According to HSE, AgMn2InTe4 [I-42m] has a calculated minimum direct energy gap of 2.13 eV and a bandgap calculated with spin–orbit coupling (SOC) of 1.95 eV.
At the HSE level, Fr3PaSe4 [Cmmm] shows a calculated minimum direct energy gap of 2.22 eV, a bandgap calculated with spin–orbit coupling (SOC) of 1.93 eV and a calculated SOC-corrected minimum direct gap of 1.97 eV.
According to HSE, K2URuO6 [Fm-3m] has a calculated minimum direct energy gap of 1.33 eV.
According to HSE, Pb3Cr2(PO4)4 [P2_1/c] has a calculated minimum direct energy gap of 4.75 eV and a bandgap calculated with spin–orbit coupling (SOC) of 4.69 eV.
At the r²SCAN level, CsZnGaF6 [Imma] shows a calculated minimum direct energy gap of 4.81 eV.
At the HSE level, CaVF4 [C2/c] shows a calculated minimum direct energy gap of 3.60 eV.
At the HSE level, Zn4Si2O7(OH)2·H2O [Imm2] shows a calculated minimum direct energy gap of 5.46 eV and a bandgap calculated with spin–orbit coupling (SOC) of 5.23 eV.
At the HSE level, SiTe2 (silicon ditelluride) [Ibam] shows a calculated minimum direct energy gap of 0.90 eV, a bandgap calculated with spin–orbit coupling (SOC) of 0.60 eV and a calculated SOC-corrected minimum direct gap of 0.93 eV.
At the HSE level, Li3PrAs2 [P-3m1] (remark: 4f levels left out) shows a calculated minimum direct energy gap of 1.29 eV.
According to r2SCAN+rVV10, PbBrCl [R-3m] has a calculated minimum direct energy gap of 3.09 eV and a bandgap calculated with spin–orbit coupling (SOC) of 2.42 eV.
According to HSE, RbLiZnTe2 [I-4m2] has a calculated minimum direct energy gap of 2.50 eV, a bandgap calculated with spin–orbit coupling (SOC) of 2.22 eV and a calculated SOC-corrected minimum direct gap of 2.22 eV.
At the HSE level, Mg2AlVO6 [R3] shows a calculated minimum direct energy gap of 3.55 eV and a bandgap calculated with spin–orbit coupling (SOC) of 3.45 eV.
According to HSE, C22H4F8O2 [P-1] has a calculated minimum direct energy gap of 2.73 eV and a bandgap calculated with spin–orbit coupling (SOC) of 2.54 eV.
At the HSE level, SnPO4 [C2/m] shows a calculated minimum direct energy gap of 4.84 eV, a bandgap calculated with spin–orbit coupling (SOC) of 4.54 eV and a calculated SOC-corrected minimum direct gap of 4.82 eV.
At the HSE level, BiMgPaO6 [P312] shows a calculated minimum direct energy gap of 3.38 eV, a bandgap calculated with spin–orbit coupling (SOC) of 3.21 eV and a calculated SOC-corrected minimum direct gap of 3.28 eV.
According to HSE, C7H9ClN4O4S [P-1] has a calculated minimum direct energy gap of 2.83 eV and a bandgap calculated with spin–orbit coupling (SOC) of 2.74 eV.
At the HSE level, irarsite (IrAsS) [P2_13] shows a calculated minimum direct energy gap of 2.89 eV, a bandgap calculated with spin–orbit coupling (SOC) of 2.37 eV and a calculated SOC-corrected minimum direct gap of 2.78 eV.
At the r2SCAN+rVV10 level, PbZnCl4 [I4_1/amd] shows a calculated minimum direct energy gap of 4.45 eV and a bandgap calculated with spin–orbit coupling (SOC) of 3.64 eV.
At the HSE level, ordered K1.5Na0.5AgAs [Pm] shows a calculated minimum direct energy gap of 1.84 eV and a bandgap calculated with spin–orbit coupling (SOC) of 1.53 eV.
According to HSE, DyPSe4 [P-1] (remark: 4f levels left out) has a calculated minimum direct energy gap of 2.04 eV.
At the HSE level, KLiMgS2 [I-4m2] shows a calculated minimum direct energy gap of 4.44 eV and a bandgap calculated with spin–orbit coupling (SOC) of 4.15 eV.
According to HSE, Tl3Sc2CrS6 [C2/m] has a calculated minimum direct energy gap of 1.04 eV and a bandgap calculated with spin–orbit coupling (SOC) of 0.94 eV.
According to HSE, CaYMo2O8 [I-4] has a calculated minimum direct energy gap of 1.62 eV.
According to HSE, Rb2PtPo2 [Immm] has a calculated minimum direct energy gap of 1.85 eV, a bandgap calculated with spin–orbit coupling (SOC) of 0.42 eV and a calculated SOC-corrected minimum direct gap of 1.30 eV.